DFT results

With DD-r2SCANH, we obtain for hafnium zirconium titanium oxide (Hf₂ZrTiO₈) (space group C2/m, monoclinic) ((001) plane strained biaxially by +0.5%) a calculated band gap of 4.59 eV.
As measured, In0.4Ga0.6P (alloy, F-43m) has a band gap of 1.85 eV (approximate, 30-35 nm film made by In ion implantation into GaP(111) and annealing). Calculations on ordered In₀.₄Ga₀.₆P (space group Imm2, orthorhombic) ((100) plane strained biaxially by +1.6%) with WC yield a calculated band gap of 0.80 eV.
With r2SCAN, we obtain for cadmium iridium oxide (Cd₂IrO₄) (space group P2/m, monoclinic) (same cell size and shape as Mn₂IrO₄) a calculated band gap of 0.00 eV.
With mBJ, we obtain for Ca2YSbO6 (space group Fm-3m) a median energy of the optical transitions of 10.34 eV.